{"formula": "NTa", "sg": "P-6m2, no. 187", "case": "interstitial Br atom (Br_i), most stable site, Br takes a site of N and pushes that atom out, Br next to 6 N and 6 Ta, host N displaced off the lattice sites", "xc": "r2SCAN", "ħω_min of the three Br normal modes (frozen host) [meV]": 37, "intermediate ħω of the three localized Br modes in a rigid host lattice [meV]": 42, "highest of the three localised-mode energies of bromine (frozen host) [meV]": 43}